When HgIn4As4Se (R3m) is calculated with r²SCAN+D3(BJ)+SOC (remark: doubtful: it includes the strain energy of another functional's geometry), the ΔH<sub>f</sub> is -0.36 eV/atom.

When W2ReS5Se (Cm) is calculated with SOGGA (remark: doubtful: it includes the strain energy of another functional's geometry), the ΔH<sub>f</sub> is -0.67 eV/atom.

When Cd<sub>2</sub>Ag<sub>3</sub>CuGe<sub>2</sub>S<sub>2</sub>Te<sub>6</sub> (No. 1) is calculated with r2SCAN meta-GGA, the ΔH<sub>f</sub> is -0.26 eV/atom.

We ran HSE06 hybrid DFT on Hf6GeAs2 (P-62m) (remark: doubtful: it includes the strain energy of another functional's geometry) and found that its ΔH<sub>f</sub> is -0.82 eV/atom.

When AuAgPt<sub>8</sub> (No. 10) is calculated with PET-OMat-S (machine-learned potential), the ΔH<sub>f</sub> is -0.01 eV/atom.

We ran AM05 on Cu<sub>3</sub>Hg<sub>4</sub>Pt (No. 47) (remark: doubtful: it includes the strain energy of another functional's geometry) and found that its ΔH<sub>f</sub> is 0.10 eV/atom.

We ran r2SCAN meta-GGA on Zn<sub>4</sub>NiMg<sub>5</sub> (No. 123) and found that its ΔH<sub>f</sub> is -0.09 eV/atom.

We ran HSE06+D3(BJ) on TaZr<sub>3</sub>Se<sub>8</sub> (No. 166) (remark: doubtful: it includes the strain energy of another functional's geometry) and found that its ΔH<sub>f</sub> is -1.33 eV/atom.

We ran optB86b-vdW on Sc2Ir3Zn (P-3m1) (remark: doubtful: it includes the strain energy of another functional's geometry) and found that its ΔH<sub>f</sub> is -0.79 eV/atom.

We ran r2SCAN meta-GGA on ZnSe (R3m) and found that its ΔH<sub>f</sub> is -0.84 eV/atom. In the lab, ZnSe (F-43m) shows a formation enthalpy of -163 kJ/mol, or -0.8447 eV/atom (298 K).

We ran r2SCAN meta-GGA on CdNaSbS<sub>3</sub> (No. 15) and found that its ΔH<sub>f</sub> is -0.82 eV/atom.

When BiCuBaSe<sub>3</sub> (No. 11) is calculated with r²SCAN+SOC (remark: doubtful: it includes the strain energy of another functional's geometry), the ΔH<sub>f</sub> is -0.98 eV/atom.

When Al<sub>3</sub>ZnNb<sub>2</sub> (No. 194) is calculated with optB88-vdW (remark: doubtful: it includes the strain energy of another functional's geometry), the ΔH<sub>f</sub> is -0.30 eV/atom.

When WMoV<sub>4</sub>Ti<sub>2</sub>Si<sub>4</sub> (No. 8) is calculated with r2SCAN meta-GGA, the ΔH<sub>f</sub> is -0.26 eV/atom.

When GaCd<sub>2</sub>CuTe<sub>2</sub>S<sub>2</sub> (No. 5) is calculated with DFT-LDA (remark: doubtful: it includes the strain energy of another functional's geometry), the ΔH<sub>f</sub> is -0.43 eV/atom.

We ran r2SCAN meta-GGA on rutile (titania) and found that its ΔH<sub>f</sub> is -3.36 eV/atom. When it is measured, the formation enthalpy is -912 kJ/mol (rutile, 298 K).

When Sn<sub>4</sub>Mn<sub>4</sub>Y<sub>3</sub> (No. 71) is calculated with HSE06 hybrid DFT (remark: doubtful: it includes the strain energy of another functional's geometry), the ΔH<sub>f</sub> is -0.49 eV/atom.

When La2PtPd2 (Immm) is calculated with rev-vdW-DF2 (remark: doubtful: it includes the strain energy of another functional's geometry), the ΔH<sub>f</sub> is -0.87 eV/atom.

We ran PET-MAD-S 1.6 (machine-learned potential) on W3B (Cmcm) and found that its ΔH<sub>f</sub> is -0.12 eV/atom.

We ran r²SCAN+D3(BJ)-ATM on Ti<sub>2</sub>ScKO<sub>6</sub> (No. 15) and found that its ΔH<sub>f</sub> is -3.21 eV/atom.

We ran PET-MAD-S 1.6 (machine-learned potential) on Pd<sub>2</sub>ZrMg (No. 225) and found that its ΔH<sub>f</sub> is -0.69 eV/atom.

We ran HSE06 hybrid DFT on KCs<sub>5</sub>H<sub>4</sub>F<sub>2</sub> (No. 12) and found that its ΔH<sub>f</sub> is -1.02 eV/atom.

We ran r²SCAN+D3(BJ)-ATM on Ti<sub>10</sub>BC<sub>5</sub>Si<sub>4</sub> (No. 10) (remark: doubtful: it includes the strain energy of another functional's geometry) and found that its ΔH<sub>f</sub> is -0.89 eV/atom.

When NiCu<sub>3</sub>Cs<sub>4</sub>As<sub>4</sub> (No. 1) is calculated with r²SCAN+rVV10 (remark: doubtful: it includes the strain energy of another functional's geometry), the ΔH<sub>f</sub> is -0.39 eV/atom.